r²SCAN+SOC run on calcium palladium silicide (Ca4Pd4Si3) (space group C2/c, No. 15), r2SCAN-optimized geometry with lattice parameters b < c < a finished: ρλ product (constant mean free path, from the direction-averaged conductivity) = 29.9 ×10⁻¹⁶ Ω m²
PBEsol on r²SCAN+rVV10 geometries run on TiO2 in the rutile structure with Sn occupying 1 of the Ti sites in 8 formula units, (001) film biaxially strained by +2%, P1 structure, indexed on the parent rutile cell with a ≤ b (remark: not checked against measurements) finished: site-averaged aa component of the Ti Born effective charge tensor = 5.63 e, mean Ti BEC along b = 5.68 e, mean Born effective charge Z*cc of Ti = 7.33 e, site-averaged aa component of the Sn Born effective charge tensor = 4.77 e, mean Sn BEC along b = 4.61 e, mean Born effective charge Z*cc of Sn = 5.20 e